First-principles data

Formula	Case	Functional	Remark	log10 of the equilibrium fractional coverage by the intact molecule at 250 °C, ignoring reactions
SiOCH model surface of methylated a-SiO2 (2.8 Si-CH3/nm², 1.4 OH/nm²)	HfI4 adsorbed, 1.45 nm² surface unit cell, gas-phase pressure of 10 Pa	transition-state theory on optB88-vdW//r2SCAN+rVV10	not checked against measurements; one patch of a glass that a learned potential made; the slab may have a lower form	-5.1